Simulation summary

rock-salt PbTe [Fm-3m], temperature: 300, bands: hse06, carriers: holes, doping: 19 / AMSET without the carriers' screening of phonons (r²SCAN's bands fitted to HSE06's, with spin-orbit coupling) / μh (AMSET, 300 K): 854 cm2/V·s / second-best-axis μp at 300 K computed with AMSET: 854 cm2/V·s / fraction of hole scattering due to polar phonons in the pure crystal at 300 K: 96 % / intrinsic hole–polar-phonon scattering rate at 300 K: 32.0 per ps / AMSET carrier mobility at a p-type doping level of 10¹⁹ cm⁻³ and T = 300 K: 575 cm2/V·s / electrical conductivity σ computed with AMSET for 10¹⁹ cm⁻³ hole doping at 300 K: 921 S/cm; vs expt.: hole mobility 750 cm²/(V s) (halite, 298 K)
Cu8Co7AlO16 [R-3m] / r²SCAN+U / V/N: 9.8 Å^3/atom
Sc20Zr7N26 [R-3m] / r²SCAN, for the best-conducting or the mean polarisation / energy ħω_pl of the lowest plasma resonance (highest-conductivity or mean polarisation): 2.00 eV
CoTe2 [Pnma] / r²SCAN / net magnetization: 0.00 μB per atom
W5O14 [Cmmm] / r²SCAN / bulk modulus B: 217 GPa
WFeGe [F-43m], (331) surface, no spin / r²SCAN (remark: may be polar) / surface energy γ: 2.97 J/m²
Ba5Ga6O14 [Cmc2_1] / HSE / calculated direct band gap: 4.64 eV / calculated E_gap with SO coupling: 4.55 eV
MgCo2(AsO4)2 [C2/m] / r²SCAN+U / modulus of rigidity (G): 69 GPa / modulus of elasticity: 179 GPa